- K2CuO2, film with its surfaces parallel to the (110) planes, about 11 Å thick, orientation given in the ordered crystal's axes, with mercury in place of the outermost copper: DFT (LDA) work function φ 3.58 eV
- rhombohedral Sc4Cu2ZnAl [#166], (11-20) face, 7.0 Å slab: DFT (PBEsol) work function φ 3.91 eV